{"formula": "BiPd4Mn4Sb3", "sg": "P-43m, #215", "xc": "AM05", "degree of spin polarisation around E_F [%]": 49.34, "highest spin magnetic moment among all atomic sites [μB]": 3.876}
{"formula": "TiSc2CaO6", "sg": "R3, #146", "xc": "GW (G₀W₀@HSE06)", "calculated band gap E_g [eV]": 6.06}